compound & space group & functional & remark & calculated E$_g$ [eV] \\
\hline
orthorhombic IrTi$_5$ & Cmmm & PBEsol+DMFT & - & 0.00 \\
rhombohedral Ge$_2$Bi$_2$S$_5$ & R3m & r2SCAN+rVV10 & doubtful: the gap is so narrow that the bands may be crossed or inverted & 0.06 \\